DFT results

* tetragonal NaBVO4 (I-4): PBEsol+SOC electronic density of states near the Fermi level (within about 0.2 eV) 0.393 states/eV per atom, maximum local spin moment 0.934 Bohr magnetons, maximum absolute local orbital moment 0.031 Bohr magnetons
* Hg2SnGeSb4 (I-4): DFT (r2SCAN) electronic density of states near the Fermi level (within about 0.2 eV) 0.038 states/eV per atom
* Pt4AgTiCu4 (Pmmm), at 5 GPa: OFR2 electronic density of states near the Fermi level (within about 0.2 eV) 0.495 states/eV per atom
* L12 Pd3Au (Pm-3m): LAK electronic density of states near the Fermi level (within about 0.2 eV) 1.216 states/eV per atom